DFT results

Fe3Sb7O14Br2 in #146 by r²SCAN+U+rVV10 => heat of formation -1.3 eV per atom
Mg4Ti3VN8 in #194 by DFT-r2SCAN => heat of formation -1.4 eV per atom